1. cubic Al (Fm-3m), (111) cleavage through a layer of interstitial H, 29.04 H per nm² or 2 per primitive cell of the plane, neutral cell, cut between atomic planes 2.30 Å apart: PBEsol on rescaled r2SCAN geometries (remark: not checked against measurements; the guests by themselves already part the crystal) change in work of separation per H solute atom vs. the undoped crystal, without surface relaxation -0.07 eV, peak cohesive stress in unrelaxed cleavage, approximated by the stress at r2SCAN's peak-stress opening 11.9 GPa, relative change in maximum cleavage stress with respect to the pristine crystal, estimated at the separation where the r²SCAN traction peaks -2.2 %
2. Mo (Im-3m), cleavage through a sheet of interstitial H in the (110) plane, 3.56 H per nm² or 1 per 4 primitive cells of the plane, neutral cell, cut between atomic planes 2.23 Å apart: RPBE on rescaled r2SCAN geometries (remark: not checked against measurements) change in work of separation per H solute atom vs. the undoped crystal, without surface relaxation -1.06 eV, peak cohesive stress in unrelaxed cleavage, approximated by the stress at r2SCAN's peak-stress opening 32.3 GPa, relative change in maximum cleavage stress with respect to the pristine crystal, estimated at the separation where the r²SCAN traction peaks -8.4 %